Calculated properties

When Y2Ni (space group Pnma) is calculated with r2SCAN, the mean ε2 over 800–2500 nm (interband only, no Drude term) is 26.
We ran r2SCAN on Ba2Al3Si2 (space group C2/m) and found that its mean ε2 over 800–2500 nm (interband only, no Drude term) is 14.
We ran r2SCAN on Sc2PdCuGa4 (space group Amm2) and found that its mean ε2 over 800–2500 nm (interband only, no Drude term) is 33.
We ran r2SCAN on C2 Si1 Sn1 Zr4 (space group P-6m2, #187) and found that its mean ε2 over 800–2500 nm (interband only, no Drude term) is 26.
We ran r2SCAN+rVV10 on SrGa2Bi (space group P21/m) and found that its mean ε2 over 800–2500 nm (interband only, no Drude term) is 33.
We ran r2SCAN on P3 W2 (space group C2/m, #12) and found that its mean ε2 over 800–2500 nm (interband only, no Drude term) is 25.
We ran r2SCAN on Ni1 Sc1 Si1 (space group Pnma, #62) and found that its mean ε2 over 800–2500 nm (interband only, no Drude term) is 25.
When Al5 Ca4 (space group P63/mmc, #194) is calculated with r2SCAN, the mean ε2 over 800–2500 nm (interband only, no Drude term) is 35.